r2SCAN-D4//ωB97X-D3(BJ) gives gaseous BrNO (name: nitrosyl bromide) (remark: not checked against measurements; not a one-electron transition, so may not be a spectrum's first strong band) a VDE (anion optimizes to a loose complex of fragments) of 3.05 eV.
PBE0-D3(BJ)//ωB97X-D3(BJ) gives gaseous MoO(NH2)2 (name: diamidooxomolybdenum) (remark: not checked against measurements) a vertical detachment energy (VDE) of the anion of 0.93 eV.
r2SCAN-D4//ωB97X-D3(BJ) gives gaseous C2F5CH=CH2 (name: 3,3,4,4,4-pentafluoro-1-butene) (remark: not checked against measurements; the ion is at best metastable) an E(neutral) − E(anion) at the optimised anion geometry (strongly stretched) of 2.09 eV.
B2GP-PLYP-D3(BJ)//ωB97X-D3(BJ) gives gaseous Fe(CO)2(NO) (name: dicarbonyl(nitrosyl)iron) (remark: not checked against measurements; a ground state's spin is unsure; not a one-electron transition, so may not be a spectrum's first strong band) a vertical detachment energy (VDE) of the anion of 2.23 eV.
ωB97M-V//ωB97X-D3(BJ) predicts that gaseous BF3(OMe2) (name: (dimethyl ether)trifluoroboron) (remark: not checked against measurements; spin-contaminated) has a VDE (anion optimizes to a loose complex of fragments) of 5.39 eV.
ωB97M-V//ωB97X-D3(BJ) gives gaseous B(PH3) (name: (phosphine)boron) (remark: not checked against measurements) a vertical detachment energy (VDE) of the anion of 1.02 eV.
r2SCAN-D4//ωB97X-D3(BJ) gives gaseous CoBr(CO)3 (name: bromotricarbonylcobalt) (remark: not checked against measurements) a vertical detachment energy (VDE) of the anion of 2.74 eV.
ωB97M-V//ωB97X-D3(BJ) predicts that gaseous TaCl2(OH) (name: dichloro(hydroxo)tantalum) (remark: not checked against measurements; spin-contaminated) has a vertical detachment energy (VDE) of the anion of 1.34 eV.
CCSD(T)//ωB97X-D3(BJ) gives gaseous Mo(PH3) (name: (phosphine)molybdenum) (remark: not checked against measurements; the ion is at best metastable) a vertical detachment energy (VDE) of the anion of 0.52 eV.
ωB97M-V//ωB97X-D3(BJ) predicts that gaseous SiF3(OiPr) (name: trifluoro(isopropoxy)silane) (remark: not checked against measurements; the ion is at best metastable) has a vertical detachment energy (VDE) of the anion of 1.85 eV.
ωB97M-V//ωB97X-D3(BJ) gives gaseous FeH(CO)3 (name: tricarbonylhydridoiron) (remark: not checked against measurements; a ground state's spin is unsure) a vertical detachment energy (VDE) of the anion of 2.68 eV.
r2SCAN-D4//ωB97X-D3(BJ) predicts that gaseous MnMe(CO)3 (name: tricarbonyl(methyl)manganese) (remark: not checked against measurements; the double hybrid and the other functionals disagree) has a vertical detachment energy (VDE) of the anion of 2.21 eV.
r2SCAN-D4//ωB97X-D3(BJ) predicts that gaseous CF3CF=CH2 (name: 2,3,3,3-tetrafluoropropene) (remark: not checked against measurements; the ion is at best metastable) has a vertical detachment energy (VDE) of the anion of 0.65 eV.
r2SCAN-D4//ωB97X-D3(BJ) gives gaseous BMe3(OH2) (name: aquatrimethylboron) (remark: not checked against measurements; the ion is at best metastable) a VDE (anion optimizes to a loose complex of fragments) of 3.00 eV.
r2SCAN-D4//ωB97X-D3(BJ) gives gaseous WH2Cl3 (name: trichlorodihydridotungsten) (remark: not checked against measurements) a vertical detachment energy (VDE) of the anion of 3.00 eV.
B2GP-PLYP-D3(BJ)//ωB97X-D3(BJ) predicts that gaseous CuO2 (name: copper dioxide) (remark: not checked against measurements; the double hybrid and the other functionals disagree) has a vertical detachment energy (VDE) of the anion of 4.11 eV.